Computed values

(100)-oriented ordered W0.75Mo0.25C surface in Imm2, orthorhombic, thickness t = 7.2 Å by DFT-HSE06 → E_vac − EF 4.55 eV